{"formula": "amorphous In-Ga-Zn-O (In:Ga:Zn = 2:1:2)", "case": "Zn atom (neighbours O at 1.96, 1.98, 2.09, 2.13 and 2.17 Å; nearest metal In at 2.85 Å), pristine, quenched model 7", "xc": "r²SCAN ΔSCF", "remark": "not checked against measurements; a learned potential made the glass", "Zn 2p core-level shift (CLS) from the mean Zn binding energy in the pristine film [eV]": -0.34}
{"formula": "clausthalite (PbSe)", "case": "Ga substitutional on Pb", "xc": "r²SCAN+rVV10 with HSE06 band edges", "remark": "this method missed its lab check", "highest stable charge state [e]": 1, "lower end of the stable charge-state range [e]": -1}
{"formula": "Si", "case": "substitutional Pt", "xc": "r²SCAN with HSE06 band edges", "remark": "not converged with the cell's size; unreliable, as a larger cell changes the relaxation energy greatly", "Franck–Condon shift for electron capture at charge +1 [eV]": 0.17}
{"formula": "CH3CH(CH3)OH(ads) on Ir(111) precovered with cyclopentadienyl (Cp) groups at 1.9 per nm²", "case": "A = 1.61 nm²", "xc": "rev-vdW-DF2", "remark": "the layer has a lower arrangement that the search missed", "d_max(C-C) within the adsorbate [angstrom]": 1.52, "intramolecular C–O bond length of the adsorbed species [angstrom]": 1.46}
{"formula": "α-cristobalite SiO2 (101) slab, Si-CH3 coverage 4.9 nm⁻²", "case": "etch step (*O)3Si(CH3) + HF(g) + HF(g) → (*O)3SiF + CH4(g) + HF(g) (HF replacing CH3, with a second HF as the proton's relay), in-plane cell area of 1.63 nm²", "xc": "transition-state theory on HSE06-D3(BJ)//r²SCAN+rVV10", "remark": "r2SCAN+rVV10 missed its lab check on barriers", "log₁₀ of the surface reaction rate constant k (s⁻¹) from the adsorbed state at 25 °C": -26.7, "log₁₀ of the surface reaction rate constant k (s⁻¹) from the adsorbed state at 250 °C": -10.4, "log₁₀ of the surface reaction rate constant k (s⁻¹) from the adsorbed state at 600 °C": -1.7}
{"formula": "reactant complex of the gas-phase oxidative addition IrCp(CO) + Cl2 → IrCpCl2(CO)", "case": "S = 1", "xc": "PBE0-D3(BJ)//ωB97X-D3(BJ)", "remark": "not checked against measurements; strong spin-orbit coupling is left out", "H_rel (298 K, separated reactants as zero) [kJ mol⁻¹]": -4.0}
{"formula": "A-type La2O3", "case": "vacancy-mediated Sc diffusion on the La sublattice, path: the lowest for long-range travel within one plane, charge -3", "xc": "DD-r²SCAN", "remark": "a rival form or path lies close; not checked against measurements", "minimum eigenvalue of ΔP_ij = P_ij(saddle) − ⟨P_ij(ground state)⟩, averaged over orientations, P being the elastic dipole tensor (positive for expansion) [eV]": -3.7, "intermediate principal component of the activation elastic dipole, saddle point minus orientation-averaged ground state (positive if it expands the crystal) [eV]": 1.5, "largest eigenvalue of ΔP_ij = P_ij(saddle) − ⟨P_ij(ground state)⟩ averaged over orientations (positive for lattice expansion) [eV]": 19.9}
{"formula": "amorphous gallium-zinc oxide (2:1 Ga:Zn)", "case": "O atom (bonded to 3 Ga; 2.68 Å from the defect) at an O vacancy with one H 2.6 Å away (charge -1; as H on metal; the missing O was bonded to 3 Ga; the metals nearest to the vacant site are Ga at 1.4 Å, Ga at 1.6 Å, Ga at 2.2 Å, Ga at 3.4 Å and Zn at 3.4 Å)", "xc": "r²SCAN", "remark": "such values missed their lab check; a learned potential made the glass; metals trap two of the electrons", "¹⁷O quadrupolar coupling constant C_Q [MHz]": 5.87, "quadrupolar asymmetry": 0.10}